HSE06 run on La4SnS3 (space group I4/mmm) finished: B_0 = 70 GPa